According to r²SCAN, AgMoO₆As (Pna2₁, no. 33) has a density of 5.05 g/cc, a decomposition energy (negative if stable) of 0 meV/atom and a cohesive energy of 4.63 eV per atom.